## amorphous HfOF₂ (a-HfOF₂), reaction Hf(acac)* + 3 F* → Hf vacancy + HfF3(acac)(g) at a top Hf atom (originally bonded to 6 F), 1.39 nm² cell
rev-vdW-DF2//r2SCAN+rVV10 results
remark: not checked against measurements; one site of one small amorphous model
ΔE_des of the etch product: 2.56 eV

## fluorinated (1̄11) surface of monoclinic HfO₂ with 18.3 F atoms per nm², reaction Hf(CF3COO)2* + 2 F* → Hf vacancy + HfF2(CF3COO)2(g) at a top Hf atom (originally bonded to 6 F; already out on the surface, 6.3 Å from its lattice site), in a rebuilt form of the surface, 1.31 nm² cell
r2SCAN+rVV10 results
remark: not checked against measurements; the surface has many rebuilt forms, and lower ones may exist; the surface is metastable, as it has a lower form
ΔE_des of the etch product: 3.78 eV